Computed values

We ran PBE on RuTiBa2O6 (#123) and found that its E_f is -2.42 eV/atom. When LiNbO3-type FeInO3 (#161) is calculated with LDA (remark: not the ground state), the magnetization M is 0.95 μB per atom. When CGeSi14 (#115) is calculated with r2SCAN (remark: doubtful), the hole eff. mass (directional harmonic avg.) is 0.228 m_e. We ran GFN1-xTB (tight binding) on Mo4SSe6Te (#6) (remark: doubtful: it relaxed to a cell whose proportions differ from the given one's by over 8%) and found that its electron band mass is 0.99 m_e. We ran r2SCAN on NaSi5 (#113) (remark: doubtful: the k-mesh, or the interpolation on it, may be too coarse) and found that its density of states N(E) averaged over approximately E_F ± 0.4 eV is 0.213 states/eV per atom. When Ga2In3Sb5 (#160) ((0001) in-plane biaxial strain of -1.5%) is calculated with LDA, the ΔE vs. the undeformed cell is 4.595 meV/atom and the average in-plane stress (σ_xx + σ_yy)/2 (tensile > 0) is -1.612 GPa. We ran PBE+D3(BJ) on NaGaSe2 (P-6m2) (remark: doubtful) and found that its atomic volume is 26.8 A^3/atom. When Ni3Pd3Rb4S8 (#5) ((001) in-plane biaxial strain of -1%) is calculated with PBEsol (remark: doubtful), the hole eff. mass (directional harmonic avg.) is 7.090 m_e. We ran rev-vdW-DF2 on NiSe (#186) and found that its theoretical band gap is 0.00 eV. When Al3PAs2 (#44) (at 1.5 gigapascals) is calculated with CHGNet 0.3.0 (machine-learned potential), the lowest ω_opt(Γ) (< 0 if imaginary) is 57.71 1/cm. When Sc2YN3 (#164) is calculated with PBE, the density of states N(E) averaged over approximately E_F ± 0.2 eV is 0.019 states/eV per atom. When KScTi2O6 (Amm2) is calculated with r2SCAN, the electron band mass is 3.52 m_e. We ran PBE+D3 on CuAu-ordered GaInSb2 (#115) and found that its atomic volume is 32.4 A^3/atom. When Ir9EuP5 (#194) is calculated with PBE+U, the largest on-site spin moment is 6.730 Bohr magnetons. When GaBP2 (P3m1) is calculated with MACE-MPA-0 (machine-learned potential), the atomic volume is 15.7 A^3/atom. We ran GW (G0W0 from LDA) on Zn2SeTe (#156) and found that its theoretical band gap is 1.30 eV. Measurements on ZnSe0.5Te0.5 (alloy, F-43m) find a band gap of 2.3 eV. We ran PBEsol on TaWRu2 (Pmmm) and found that its E_f is -0.04 eV/atom. We ran LAK on HfTi2Nb2N5 (R3m) (remark: doubtful) and found that its density of states N(E) averaged over approximately E_F ± 0.2 eV is 0.369 states/eV per atom. We ran PBEsol on Al2Y (#227) ((001) in-plane biaxial strain of +1.5%) and found that its atomic volume is 20.3 A^3/atom. When BN (#42) is calculated with rev-vdW-DF2, the electron band mass is 0.47 m_e. We ran LDA on AlInSc2N4 (#10) and found that its E_f is -1.68 eV/atom. We ran SevenNet-0+D3(BJ) (machine-learned potential) on GaAlCu2O4 (#164) and found that its bulk modulus B is 173 GPa. We ran PBE on ZnCdMg2O4 (#6) ((001) in-plane biaxial strain of -0.8%) and found that its first-shell Zn bond distance (max.) is 2.044 Å and its out-of-plane strain ε_⊥ for the (001) orientation is 0.828 %. When SiO2 (#1) ((001) in-plane biaxial strain of -1%) is calculated with PBEsol, the first-shell O bond distance (max.) is 1.644 Å and the out-of-plane strain ε_⊥ for the (001) orientation is 0.959 %.